Computed values

monoclinic HfO2 (P21/c), Be on Hf's site, charge -1, spin 1/2, about C1 symmetry, nucleus: Hf with 7 O at 2.02 to 2.34 Å, 2.11 Å from the atom with the most spin by DD-PBE0 on HSE06 geometries (remark: this charge is never the stable one) => net spin within the atom's Voronoi cell -0.014 electrons